DFT results

[DFT-PBEsol] Zn₂SiO₄-III in Pnma, biaxial ε∥ = +0.5%, (010) plane: energy relative to the unstrained structure = 0.246 meV per atom, mean in-plane stress (negative in compression) = 0.624 GPa
[DFT-r2SCAN] Hg2Zn3S2Te3 in Imm2, -2% uniaxial strain along [100]: energy relative to the unstrained structure = 2.149 meV per atom, tension-positive uniaxial stress = -1.272 GPa
[HISS] orthorhombic Au2 S1 Se3 Tl2 in Amm2, uniaxial [010] strain of +2.4%: energy relative to the unstrained structure = 1.313 meV per atom, tension-positive uniaxial stress = 0.643 GPa
[DFT-PBEsol] rhombohedral C1 N2 Zn1 in R3̄m, -2.4% (112̄0) biaxial strain, out-of-plane dimension fixed: energy relative to the unstrained structure = 16.44 meV per atom, mean in-plane stress (negative in compression) = -10.13 GPa